PBE predicts that Mg₂Cd₃HgTe₆ [Cm, No. 8] ((100)-plane biaxial strain: +1%) has a hole conductivity effective mass (directional harmonic mean) of 0.212 mₑ, a strain-induced change in total energy of 0.745 meV atom⁻¹ and an average in-plane stress (tensile positive) of 0.358 GPa.
PBE gives Cd4S3Se [P3m1] a hole conductivity effective mass (directional harmonic mean) of 0.312 mₑ.